[transition-state theory on rev-vdW-DF2//r²SCAN+rVV10] bare ruthenium(0001), reaction [C6H17N2Si]* + HfCp(OMe)3 → OMe* + [C6H17N2Si]Hf(C5H5)(OMe)2* (HfCp(OMe)3 = (cyclopentadienyl)trimethoxohafnium) at a full inhibitor layer of bis(dimethylamino)dimethylsilane (bound by SiMe2(NMe2)2 → SiC6H17N2* + ½ H2; 1.9 per nm²), 1.57 nm² slab cell, gas phase at 10 Pa (remark: not checked against measurements; from a constrained structure, not a true saddle; the final products' energy is unknown; with estimated vibrations): log₁₀ of the net reaction rate per surface site (s⁻¹) at 150 °C, side reactions ignored = -31.5, log₁₀ of the net reaction rate per surface site (s⁻¹) at 250 °C, side reactions ignored = -26.6, log₁₀ of the net reaction rate per surface site (s⁻¹) at 350 °C, side reactions ignored = -23.3
[r²SCAN+rVV10 on r²SCAN geometries] La interstitial in carbon-doped oxide (SiCOH) with CH3:Si = 2:3, charge state 0, averaged over the lowest-energy site in each cell (remark: not checked against measurements; the glass is a bond-switching model): incorporation energy with respect to bulk La = 0.73 eV, formation energy with μ_La set to the energy of an isolated La atom = -3.48 eV
[rev-vdW-DF2] SiCl4 adsorbed on bare tetragonal W2N(001), of the β-Mo2N type, coverage 0.68 per nm², intact (remark: the same calculation in r2SCAN+rVV10 missed its lab check; the surface is metastable, as it has a lower form; at best metastable, as a reacted form is lower in r2SCAN+rVV10; a bond of the surface opens): adsorption energy (negative if bound) = -2.06 eV
[PW6B95-D3(BJ)//ωB97X-D3(BJ)] gas-phase silylation reaction Zn(CH3)2 + SiH4 → Zn(SiH3)(CH3) + CH4 (remark: not checked against measurements): ΔH‡(298 K) relative to separated reactants on the singlet surface = 174.7 kJ/mol